First-principles data

ordered HfRuSi₀.₅Ge₁.₅ (Amm2, #38), on the lattice of Hf2Ni2SiGe3
functional: PBEsol
electronic density of states near the Fermi level (within about 0.2 eV): 0.479 states/eV per atom